Simulation summary

1. HfZnGa2 (P4/mmm): PBEsol lowest optical phonon frequency at Γ (imaginary shown as negative) 116.1 1/cm
2. Cd6ZnS3Te4 (R3m): Stillinger-Weber (force field) lowest optical phonon frequency at Γ (imaginary shown as negative) 25.81 1/cm
3. C29H23OP (Cc), at 2 GPa: rVV10 lowest optical phonon frequency at Γ (imaginary shown as negative) 38.17 1/cm
4. Fe3Al2Si (P-3m1): SevenNet-l3i5 (machine-learned potential) lowest optical phonon frequency at Γ (imaginary shown as negative) 204.3 1/cm
5. NaAuSe (Cmcm): PET-MAD-S 1.6 (machine-learned potential) lowest optical phonon frequency at Γ (imaginary shown as negative) 15.06 1/cm
6. Ti2WAl (P4/mmm): PET-MAD-S 1.6 (machine-learned potential) lowest optical phonon frequency at Γ (imaginary shown as negative) 176.7 1/cm
7. SnSSe (P6_3mc): r2SCAN+D3(BJ) lowest optical phonon frequency at Γ (imaginary shown as negative) 23.23 1/cm
8. TiSn (P63/mmc): vdW-DF-cx lowest optical phonon frequency at Γ (imaginary shown as negative) 14.80 1/cm